DFT results

At the DFT-r2SCAN level, Ca2Ir2Al7Cd (space group P2/m) shows an average distance from the Ca site to its 13 nearest neighbors of 3.282 Å.